Relaxed structures from a DFT study of Bi on Y's site in Y2O3 (Ia-3); on the Y site with 6 O at a mean 2.28 Å

They can include metastable forms, forms that only their symmetry keeps from distorting, and reference structures, such as a clean host or a free molecule. Many lattices were held, and may come from another functional. Learned potentials proposed many of the starting structures, and made any amorphous part.

A supercell with the defect (1 Bi, 96 O and 63 Y atoms, charge -3, net moment 1 μB), relaxed in HSE06:
160
Lattice="0 -10.6089 -10.6089 -10.6089 10.6089 0 10.6089 0 -10.6089" pbc="T T T"
Y 5.298 -5.296 -21.213
O 6.753 -6.672 -20.186
O 9.284 -8.867 -19.667
O 1.701 -1.474 -19.221
Y 7.607 -5.329 -18.579
Y -2.367 0.098 -18.52
Y 5.319 -2.646 -18.209
Y -0.016 2.654 -18.23
O 9.225 -6.328 -17.385
O 3.909 -4.265 -17.43
O 1.406 1.075 -17.393
O 6.339 -6.808 -17.308
O 1.006 -3.872 -17.298
O -1.029 -1.47 -17.216
O 6.785 -3.945 -16.967
O 3.885 -1.385 -16.897
O -1.453 1.403 -16.849
Y 2.632 -2.995 -15.967
Y 7.955 -7.601 -15.912
Y 5.284 -5.311 -15.932
Y -2.642 -2.279 -15.902
Y 0.024 0.006 -15.924
Y 2.666 2.323 -15.906
O 3.794 -6.689 -14.882
O -1.488 -3.907 -14.861
O 9.098 -3.944 -14.898
O 1.507 -1.383 -14.866
O -3.826 1.385 -14.871
O 4.241 -3.82 -14.565
O 3.928 -9.563 -14.455
O -4.26 -1.48 -14.511
O 6.351 -1.519 -14.54
O 1.068 1.498 -14.525
O -1.046 3.804 -14.535
O 6.655 -6.36 -14.445
O 1.382 -4.25 -14.442
O -1.37 -1.032 -14.396
O 3.927 1.05 -14.408
Y 5.28 -7.96 -13.616
Y 0.005 -2.647 -13.615
Y 2.997 -5.294 -13.267
Y -3.001 0.007 -13.261
Y 2.307 -0.003 -13.264
Y -2.312 5.272 -13.276
Y -2.286 -5.293 -13.241
Y 7.664 -0.043 -13.207
Y 0.049 -7.952 -12.928
Y 5.288 -2.655 -12.926
Y -5.308 -2.628 -12.88
Y 0.001 2.639 -12.92
O 1.391 -6.252 -12.072
O 6.666 -4.283 -12.13
O -3.918 -4.248 -12.089
O 3.889 -1.062 -12.106
O -6.611 -1.001 -12.085
O -1.375 1.028 -12.098
O 1.388 4.228 -12.124
O -1.038 6.642 -12.066
O 4.273 -6.777 -12
O -1.036 -3.773 -11.981
O 1.039 -1.491 -11.989
O 6.258 1.449 -11.976
O -4.246 1.514 -12
O 4.261 3.831 -11.989
O 1.723 -9.077 -11.914
O 3.807 -3.922 -11.66
O 6.693 -1.421 -11.651
O 1.486 1.369 -11.657
O -1.502 3.872 -11.676
O -1.486 -6.582 -11.606
O -3.782 -1.366 -11.645
Bi -0.39 9.87 -10.922
Y -2.63 7.603 -10.668
Y 2.651 -7.624 -10.631
Y 0.011 -5.297 -10.597
Y 5.305 -5.302 -10.609
Y -2.651 -2.997 -10.603
Y 2.649 -2.308 -10.609
Y -5.304 0.021 -10.603
Y 0 -0.005 -10.612
Y 5.296 -0.016 -10.607
Y -2.651 2.3 -10.61
Y 7.963 2.343 -10.64
Y 2.648 2.995 -10.619
Y -0.006 5.286 -10.628
Y -7.958 -2.32 -10.496
O -1.487 -1.377 -9.571
O 3.768 1.371 -9.566
O -3.812 3.917 -9.565
O 1.502 6.573 -9.616
O 1.505 -3.911 -9.543
O -6.783 1.393 -9.538
O 1.063 -6.782 -9.219
O -4.25 -3.823 -9.221
O -6.213 -1.458 -9.224
O 4.234 -1.511 -9.217
O -1.043 1.481 -9.236
O 1.037 3.764 -9.239
O -1.392 6.268 -9.168
O -4.289 6.764 -9.226
O -1.912 9.09 -9.219
O -1.382 -4.246 -9.101
O 1.374 -1.045 -9.125
O 6.589 1.036 -9.11
O -3.912 1.066 -9.106
O -6.663 4.274 -9.104
O 3.905 4.255 -9.129
Y 0.001 -2.652 -8.304
Y 5.282 2.646 -8.324
Y -5.301 2.661 -8.29
Y -0.049 7.961 -8.273
Y 2.32 -5.305 -7.952
Y -2.305 0.001 -7.962
Y 2.995 -0.009 -7.959
Y -3.003 5.309 -7.969
Y 2.275 5.293 -7.977
Y -7.569 -0.017 -7.904
Y -0.013 2.649 -7.612
Y -5.275 7.965 -7.613
O -3.907 -1.042 -6.793
O 1.371 1.041 -6.834
O -1.389 4.256 -6.789
O -6.667 6.355 -6.783
O 1.046 -3.812 -6.689
O -1.053 -1.497 -6.72
O 4.249 1.483 -6.694
O -4.254 3.827 -6.665
O -3.946 9.588 -6.738
O -6.307 1.518 -6.637
O -1.509 1.387 -6.369
O 1.475 3.907 -6.355
O 3.815 -1.385 -6.348
O -9.096 3.949 -6.332
O -3.798 6.7 -6.343
Y -2.653 -2.311 -5.32
Y -5.271 0.006 -5.271
Y -0.008 -0.004 -5.318
Y 5.293 -0.004 -5.298
Y 2.633 2.293 -5.321
Y -2.643 2.997 -5.268
Y -10.601 5.306 -5.302
Y -5.291 5.318 -5.286
Y -0.008 5.301 -5.305
Y -7.968 7.61 -5.298
O 1.457 -1.382 -4.341
O -3.814 1.383 -4.252
O -6.784 3.945 -4.245
O 1.02 1.492 -4.003
O -1.403 -1.048 -3.908
O -1.032 3.856 -3.923
O -6.344 6.814 -3.905
O -3.913 4.27 -3.794
O -9.226 6.334 -3.828
Y -0.051 -2.643 -2.993
Y -5.291 2.639 -2.984
Y 2.342 -0.009 -2.66
Y -7.611 5.334 -2.635
O -1.577 1.4 -1.774
O -9.255 8.888 -1.561
O -6.773 6.701 -1.011
